Calculations on the (11-20) hexagonal WO3 surface (P6/mmm, #191) (film thickness 4.9 Å) with BLYP yield a work function φ of 5.70 eV. In experiments on WO3 (P21/c), the work function is 6.8 eV (photoemission spectroscopy).